We ran PBEsol + Boltzmann transport with a constant relaxation time on LuAu3Al7 (R-3c) (crystal structure from r2SCAN) (remark: the same calculation in r2SCAN missed its lab check on Hall coefficients for a constant mean free path; so anisotropic that a polycrystal's value can lie far from the mean) and found that its ordinary low-field Hall coefficient RH for B ∥ a at 295 K (negative for electrons) is 8.48 ×10⁻¹⁰ m³/C, its ordinary weak-field Hall coefficient at 295 K with the field along the c axis (negative for electron-like carriers) is 1.47 ×10⁻¹⁰ m³/C and its direction-averaged ordinary low-field Hall coefficient RH at 295 K (negative for electrons) is 6.14 ×10⁻¹⁰ m³/C. When Cu3AsS4 (P-43m) (r2SCAN structure) is calculated with LAK + Boltzmann transport with a constant mean free path (remark: the same calculation in r2SCAN missed its lab check; the mean Hall coefficient's sign depends on the scattering that is assumed), the normal Hall coefficient at 295 K (low field, negative for n-type conduction) is 13.2 ×10⁻¹⁰ m³/C. When ThCr2Si2-type SrCo2Si2 (I4/mmm) (r2SCAN structure) is calculated with HSE06 + Boltzmann transport with a constant mean free path (remark: the same calculation in r2SCAN missed its lab check; the mean Hall coefficient's sign depends on the scattering that is assumed), the ordinary low-field Hall coefficient RH for B ∥ a at 295 K (negative for electrons) is 3.98 ×10⁻¹⁰ m³/C, the ordinary weak-field Hall coefficient at 295 K with the field along the c axis (negative for electron-like carriers) is -4.62 ×10⁻¹⁰ m³/C and the direction-averaged ordinary low-field Hall coefficient RH at 295 K (negative for electrons) is 1.11 ×10⁻¹⁰ m³/C. We ran HSE06 + Boltzmann transport with a constant relaxation time on YCuAs2 (P4/nmm) (crystal structure from r2SCAN) (remark: the same calculation in r2SCAN missed its lab check on Hall coefficients for a constant mean free path; the mean Hall coefficient's sign depends on the scattering that is assumed; so anisotropic that a polycrystal's value can lie far from the mean; numerically unsure, as it hardly conducts in one direction) and found that its ordinary low-field Hall coefficient RH for B ∥ a at 295 K (negative for electrons) is -9.17 ×10⁻¹⁰ m³/C, its ordinary weak-field Hall coefficient at 295 K with the field along the c axis (negative for electron-like carriers) is 0.584 ×10⁻¹⁰ m³/C and its direction-averaged ordinary low-field Hall coefficient RH at 295 K (negative for electrons) is -5.92 ×10⁻¹⁰ m³/C. We ran LAK + Boltzmann transport with a constant relaxation time on TiRuP (P-62m) (crystal structure from r2SCAN) (remark: the same calculation in r2SCAN missed its lab check on Hall coefficients for a constant mean free path; a component's sign depends on the scattering that is assumed; so anisotropic that a polycrystal's value can lie far from the mean) and found that its ordinary low-field Hall coefficient RH for B ∥ a at 295 K (negative for electrons) is -0.217 ×10⁻¹⁰ m³/C, its ordinary weak-field Hall coefficient at 295 K with the field along the c axis (negative for electron-like carriers) is 12.2 ×10⁻¹⁰ m³/C and its direction-averaged ordinary low-field Hall coefficient RH at 295 K (negative for electrons) is 3.93 ×10⁻¹⁰ m³/C. When cubic antiperovskite Ca3AuN (crystal structure from r2SCAN) is calculated with r2SCAN + Boltzmann transport with a constant mean free path (remark: this method missed its lab check; the mean Hall coefficient's sign depends on the scattering that is assumed; the bands' parts of the mean Hall coefficient nearly cancel, so unequal scattering could change even its sign), the normal Hall coefficient at 295 K (low field, negative for n-type conduction) is -1.38 ×10⁻¹⁰ m³/C. When Hf2PbC MAX phase (crystal structure from r2SCAN) is calculated with PBEsol + Boltzmann transport with a constant relaxation time (remark: the same calculation in r2SCAN missed its lab check on Hall coefficients for a constant mean free path; so anisotropic that a polycrystal's value can lie far from the mean), the ordinary low-field Hall coefficient RH for B ∥ a at 295 K (negative for electrons) is -4.48 ×10⁻¹⁰ m³/C, the ordinary weak-field Hall coefficient at 295 K with the field along the c axis (negative for electron-like carriers) is -1.40 ×10⁻¹⁰ m³/C and the direction-averaged ordinary low-field Hall coefficient RH at 295 K (negative for electrons) is -3.46 ×10⁻¹⁰ m³/C. We ran LAK + Boltzmann transport with a constant mean free path on CaRh2Ge2 (I4/mmm) (r2SCAN structure) (remark: the same calculation in r2SCAN missed its lab check; the mean Hall coefficient's sign depends on the scattering that is assumed) and found that its ordinary low-field Hall coefficient RH for B ∥ a at 295 K (negative for electrons) is 2.41 ×10⁻¹⁰ m³/C, its ordinary weak-field Hall coefficient at 295 K with the field along the c axis (negative for electron-like carriers) is -3.54 ×10⁻¹⁰ m³/C and its direction-averaged ordinary low-field Hall coefficient RH at 295 K (negative for electrons) is 0.431 ×10⁻¹⁰ m³/C.